{"formula": "Mo(100) slab with a single N-for-Mo substitution at 3.0 Å depth", "case": "N moves off-site on relaxation", "xc": "BEEF-vdW on rescaled rev-vdW-DF2 geometries", "remark": "the same calculation in rev-vdW-DF2 missed its lab check on pure metals", "substitution energy (N taken from gaseous NH3 minus 3/2 H2, Mo returned to solid Mo) [eV]": 2.35, "segregation energy (from the like site 4.6 Å deep, negative if this site is favored) [eV]": -0.30}